[DFT-PBEsol] Au3CdNiSe4 in P-43m: density of states within about 0.2 eV of the Fermi level = 0.741 states/eV per atom, spin polarisation near the Fermi level = -4.13 %, largest spin moment on one atom = 0.457 μB
[DFT-PBEsol] rammelsbergite (NiAs2) in Pnnm, +2.4% biaxial strain in the (001) plane: density of states within about 0.2 eV of the Fermi level = 0.422 states/eV per atom, energy relative to the unstrained cell = 11.08 meV/atom, mean in-plane stress, positive in tension = 4.431 GPa